* non-crystalline InGaZnO4 formed by cooling at 270 kelvin per picosecond, Zn atom (bonded to 4 O at 1.91 to 2.09 Å), sample 5, generated by quenching, no defect introduced: LAK on r²SCAN geometries (remark: such values missed their lab check; a learned potential made the glass) ⁶⁷Zn quadrupolar coupling constant C_Q 25.1 MHz